Calculated properties

GGA-PBEsol predicts that monoclinic lanthanum orthotantalate (ε_[100] = -0.75%, uniaxial) has an energy relative to the unstrained cell of 0.441 meV/atom and a uniaxial stress, positive in tension of -1.178 GPa.
PET-OMat-S (machine-learned potential) predicts that Hf₂NiCu (Amm2, orthorhombic) (remark: without LO-TO splitting) has a top optical phonon of 213 cm⁻¹.
GGA-PBEsol gives Ta₂W₂CN (P2/m, monoclinic) (ε_[100] = -0.75%, uniaxial) a density of states within about 0.2 eV of the Fermi level of 0.427 states/eV per atom, an energy relative to the unstrained cell of 0.709 meV/atom and a uniaxial stress, positive in tension of -2.451 GPa.
GGA-PBE gives CuIn₄ (I4/mmm, tetragonal) (+3% uniaxial deformation along [100], cell otherwise fixed) a mean distance to the nearest neighbour of 3.058 Å, a shortest distance from Cu to its first shell of neighbours of 2.895 Å and a longest distance from Cu to its first shell of neighbours of 2.895 Å.
AM05 predicts that YScGaN3 (P3m1) has a mean electron mass of 0.36 electron masses.
PET-OMat-S (machine-learned potential) gives AuGa2 (P4/mmm) (remark: without LO-TO splitting) a top optical phonon of 248 cm⁻¹.
rSCAN gives a two-dimensional crystal of ScFeCl₆ an ionization potential of 8.00 eV.
MACE-MPA-0 (machine-learned potential) predicts that Mg₂TiGeO₆ (R3, rhombohedral) has an energy of formation of -2.64 eV per atom.
GGA-PBEsol gives Cs₂NaAlF₆ (Fm3̄m, cubic) (remark: doubtful) a hole mass (harmonic mean over directions) of 4.847 m_e.
LDA gives CdSSe4 (Pmn21) (+1.6% uniaxial strain along [100]) a theoretical smallest direct gap of 0.567 eV.
PBE+D3(BJ) predicts that SnCdO₂ (P4mm, tetragonal) has a mean electron mass of 0.36 electron masses.
PBE+SOC gives Ti₂PdAu (Pmm2, orthorhombic) a density of states within about 0.2 eV of the Fermi level of 1.143 states/eV per atom and a mean Fermi velocity of 2.579 10⁵ m/s.